CoAsO4 [C2/m], at 2 GPa; optB86b-vdW; calculated direct gap Eg,dir: 1.253 eV
CuAu-ordered Ga0.5Al0.5N; DD-RSH-CAM; calculated direct gap Eg,dir: 4.750 eV